First-principles data

Crystal; Symmetry; Case; Functional; Refractive index n at 633 nm (below the direct band gap); Refractive-index anisotropy Δn at 633 nm (when below the direct energy gap)
Al2MgSb2Te2Zn; No. 4; gap: HSE06, wavelength: 633, thickness: 500; r2SCAN with independent particles and HSE06's gap, at 633 nm; 3.14; 0.029